Computed values

## trigonal Mo₂TiSiC₄ (P3m1)
SevenNet-l3i5 (machine-learned potential) results
remark: doubtful: it relaxed to a cell whose proportions differ from the given one's by over 8%
enthalpy of formation: 0.10 eV/atom

## La2ScAu (P4mm)
GGA-PBEsol results
remark: without LO-TO splitting
highest phonon wavenumber at q = 0 (without LO–TO splitting): 163 cm^-1

## tetragonal In₂ScYN₄ (P4/mmm), +2.4% biaxial strain in the (001) plane
r²SCAN results
E_strain: 14.44 meV/atom
direction-averaged in-plane stress σip (positive for tension): 7.030 GPa

## α-Ta₂C, +1.2% shear strain between [11-20] and [1-100]
LDA (VWN) results
DOS near EF (about ±0.2 eV): 0.250 states/eV per atom

## tetragonal InO (I4/mmm), +2% biaxial strain in the (001) plane
LDA results
average volume per atom: 18.1 Å³ per atom

## fcc Cu, +1.5% biaxial strain in the (110) plane, other dimensions held
r²SCAN results
DOS near EF (about ±0.2 eV): 0.290 states/eV per atom
average electron speed at the Fermi level: 11.33 10⁵ m/s
ħω_p (directional average): 9.141 eV
bulk resistivity × MFP, directional mean: 6.704 10⁻¹⁶ Ω m²
direction-averaged in-plane stress σip (positive for tension): 5.217 GPa
experiment: unstrained Cu (Fm-3m): plasma energy 9 eV (approximate, Drude plasma energy)

## orthorhombic ordered Sn₀.₄Si₀.₁Ge₀.₅ (Imm2), -1% biaxial strain in the (010) plane
HSE results
average volume per atom: 26.8 Å³ per atom

## HgTl2PbCl4 (C2/m), -1% biaxial strain in the (100) plane
QSGW results
calculated energy band gap: 3.58 eV

## TiV2Ru (F-43m)
PET-MAD-S 1.6 (machine-learned potential) results
enthalpy of formation: -0.32 eV/atom

## cubic ordered Ta₀.₂₅Nb₀.₇₅CoGe (P4̄3m)
PBEsol+DMFT results
calculated energy band gap: 0.99 eV

## rhombohedral Ac₃Li₂NaSb₃H₃ (R3)
HSE results
calculated energy band gap: 1.48 eV

## MnSe (Cmc21)
GGA-PBEsol results
lattice parameter a: 4.054 Å
lattice constant b: 6.830 Å
c-axis length: 6.666 Å
calculated density: 4.818 g/cm^3
⟨dNN⟩: 2.457 Å
experiment: MnSe (cubic, Fm-3m): density 5.45 g/cm³ (298 K)

## rhombohedral ordered Mg₀.₅Cd₀.₅O (R3̄m), +2.4% biaxial strain in the (0001) plane, other dimensions held
GGA-PBEsol results
calculated energy band gap: 1.16 eV

## trigonal SnCd₅S₄Se₂ (P3̄m1)
PET-OMAD-S (machine-learned potential) results
VRH shear modulus G: 30.41 GPa
Hill-averaged Young's modulus: 79.77 GPa
C11: 110.8 GPa
C12: 50.21 GPa
C13: 53.12 GPa
C33: 101.3 GPa

## ZrFe4Au (F-43m)
GGA-PBEsol results
enthalpy of formation: -0.21 eV/atom

## rhombohedral Ca₂BaSeO₆ (R3̄), +2% biaxial strain in the (0001) plane, other dimensions held
GGA-PBEsol results
calculated energy band gap: 2.25 eV